formula	space group	method	result
RuOsAl<sub>6</sub>	Cmmm, #65	HSE06 hybrid DFT	calculated direct band gap 1.30 eV; mass per unit volume 5.43 g cm⁻³; decomposition energy (negative if stable) 37 meV/atom
PdSi<sub>3</sub>P<sub>4</sub>	Pmn2<sub>1</sub>, #31	r2SCAN meta-GGA	mass per unit volume 3.58 g cm⁻³; cohesive energy per atom 4.21 eV/atom
Cu<sub>2</sub>HgSiTe<sub>2</sub>Se<sub>2</sub>	C2, #5	HSE06 hybrid DFT	calculated VBM–CBM gap 0.84 eV
YNi2ScO7	Imma	r2SCAN+U	magnetic moment per atom 0.00 Bohr magnetons per atom